Computed values

Compound; Space group; Theory; Result
Zr5Rh3; P6_3/mcm; DFT (r2SCAN); electron velocity at the Fermi level 2.60 10⁵ m/s
TlBa2CuO4; P4/mmm; hybrid DFT (HSE06); calculated electronic band gap 0.42 eV